[optB88-vdW//rev-vdW-DF2] the reaction N2H4* → 2 NH2* on Ru(10-15) precovered with 0.6 cymene per nm², 1.69 nm² cell, cymene: p-cymene (remark: the same calculation in rev-vdW-DF2 missed its lab check on clean surfaces' barriers; the search may have missed a lower arrangement of the layer; any barrier to entering the layer is left out): energy of the transition state relative to the gas-phase reactant = -1.47 eV